Within r2SCAN meta-GGA, an extra Cl atom in amorphous Ru37Ta37N26 (in one cell, at the highest saddle of the easiest endless path, with nearby atoms Ru 2.23, Ru 2.26, Ta 2.37, Ta 2.40, Ru 2.48, Ta 2.90 Å away) (remark: a learned potential made the glass; no mode is imaginary here, as the unstable one also moves the host) is found to have a ν_min of the three Cl modes (host fixed) of 264 cm⁻¹, a vibrational wavenumber of Cl in the frozen host (intermediate of three modes) of 311 cm⁻¹ and a vibrational frequency ν_max of Cl (highest of 3 modes, fixed host) of 403 cm⁻¹.
He diffusing interstitially in ZrSi2 (No. 63) (highest saddle point along the three-dimensional migration path, He adjacent to 1 Zr and 2 Si) was studied in r2SCAN meta-GGA (remark: rough, from a coarse k-mesh), where its defect relaxation volume equals 12.7 Å^3.
Within DFT (PBEsol), the band of the bend of OH bonded to Si (mixed with the Si-O stretch of OH bonded to Si; motion of the slab's own bonds; 2 modes per cell) at the reacting site before the step O-H* + SiMe3(NC4H8) → O-SiMe2(NC4H8)* + CH4 on α-cristobalite SiO2(101) with 4.9 single silanols per nm² (1.6 nm² cell) (remark: not checked against measurements; rough, from few k-points) is found to have an in-plane IR intensity per cell (x + y) of 230 km/mol.
A C atom (bonded to 2 H and 2 F) of intact adsorbed CH2F2 on hydroxylated monoclinic HfO2(-111) surface (2.3 terminal OH/nm², 2.3 bridging OH/nm²) (adsorbed at a surface density of 0.76 × 10¹⁴ per cm²) was studied in HSE06 ΔSCF on r2SCAN+rVV10 geometries (remark: not checked against measurements; less sure, as electrons probably drifted into a level that the hole pulls down), where its C 1s core-electron binding energy shift (ΔCEBE) from C attached to 2 H and 2 F in an isolated CH2F2 molecule equals -1.09 eV.
O diffusion into the Ru(10-10) surface (O coverage 4.3 nm⁻² (3 per cell), least strongly bound atom, lowest-energy adsorption site → lowest-energy subsurface site (depth ≤ 2.15 Å), others stay on the surface) was studied in rev-vdW-DF2 (remark: not checked against measurements; rough, as the saddle is mainly a motion of other atoms; the saddle leads to a state with another adatom moved), where its zero-point vibrational energy (ZPVE) correction to the barrier height equals -0.02 eV and its pre-exponential factor k_0 of the rate coefficient at 300 °C equals 6.8e+12 s⁻¹.
Within HSE06 on r2SCAN geometries, an O atom (bonded to 1 In, 1 Ga and 2 Zn; 2.50 Å from the defect) at an O vacancy holding two H (charge +2; as one H on metal and a hydroxyl; the missing O was bonded to 3 In and 1 Zn; nearest metals In at 2.1 Å, In at 2.1 Å, Zn at 2.5 Å, In at 2.6 Å and Zn at 3.2 Å) in amorphous 2:1:3 indium-gallium-zinc oxide (remark: such values missed their lab check; a learned potential made the glass) is found to have a nuclear quadrupole coupling constant C_Q of ¹⁷O of -2.07 MHz.
Ar_i in TaN (No. 187) (lowest-energy site, Ar kicks out N and occupies its site, Ar coordinated by 6 Ta and 4 N, host N displaced off-lattice) was studied in r2SCAN meta-GGA, where its q_Bader(Ar) equals -0.44 e and its V_Bader(Ar) equals 12.0 Å^3.
Within r2SCAN meta-GGA, Pmc2₁ MgZnO2 with an Al-for-Mg substitution level of 3.12% (6.6×10²⁰ cm⁻³) (ordered alloy, periodic dopants in charge state q = 0, undoped lattice parameters from r2SCAN, w/o SOC) (remark: not checked against measurements) is found to have a dopant-induced energy shift of the lowest-lying state split from the valence-band edge of -0.054 eV, a SW of the lowest VBM sublevel of 27 %, an energy shift upon doping of the second-lowest component of the split valence band maximum of 0.015 eV and a share of the valence-band-edge spectral weight in the second-lowest split level of 64 %.
Interstitial Ru in zinc-blende CdTe (F-43m) was studied in HSE06 hybrid DFT (remark: a lower state may be missing; spin-orbit coupling matters here, and is left out; less sure for a partly filled d or f shell; a charge may not be stable; this method missed its lab check), where its double donor level (+2/+1) above E_v equals 0.28 eV and its double donor level (+2/+1) below E_c equals 1.29 eV.
Within r2SCAN+rVV10, a freestanding (211)-oriented antipolar Pbca Hf0.5Zr0.5O2 thin film with a thickness of 5 cation layers (indexing cell 10.0 × 5.2 × 5.1 Å, alternate-plane Hf/Zr order, substitution per face: 4 × (2 F for one O) per 90 Å²) (remark: not checked against measurements) is found to have a layer-averaged bond length for cation layer 1 (layer 1 at the face with the higher vacuum level) of 2.119 angstrom, a layer-averaged bond length for cation layer 2 (layer 1 at the face with the higher vacuum level) of 2.144 angstrom, a layer-averaged bond length for cation layer 3 (layer 1 at the face with the higher vacuum level) of 2.142 angstrom, a layer-averaged bond length for cation layer 4 (layer 1 at the face with the higher vacuum level) of 2.143 angstrom and a layer-averaged bond length for cation layer 5 (layer 1 at the face with the higher vacuum level) of 2.120 angstrom.
Within G0W0@ωB97X-D3(BJ)//ωB97X-D3(BJ), gaseous Rh(OAc)2 (name: bis(acetato)rhodium) (remark: not checked against measurements) is found to have a binding energy of occupied level 13 counted down from the HOMO, degenerate levels counted once of 16.2 eV, a binding energy of occupied level 14 counted down from the HOMO, degenerate levels counted once of 16.3 eV, a binding energy of occupied level 15 counted down from the HOMO, degenerate levels counted once of 16.6 eV, a binding energy of occupied level 16 counted down from the HOMO, degenerate levels counted once of 16.8 eV, a binding energy of occupied level 17 counted down from the HOMO, degenerate levels counted once of 18.5 eV and a binding energy of occupied level 18 counted down from the HOMO, degenerate levels counted once of 24.4 eV.
An In atom (bonded to 5 O and 1 H; to 6 O without the defect; 2.19 Å from the defect) at an O vacancy holding two H (charge +2; as one H on metal and a hydroxyl; the missing O was bonded to 2 In and 2 Ga; nearest metals Ga at 1.9 Å, In at 2.2 Å, In at 2.3 Å, Ga at 3.3 Å and Ga at 3.5 Å) in a-In-Ga-O (cation ratio In:Ga = 2:1) was studied in HSE06 on r2SCAN geometries (remark: such values missed their lab check, which had only other elements; a learned potential made the glass), where its ¹¹⁵In NMR quadrupolar coupling parameter C_Q equals 312 MHz.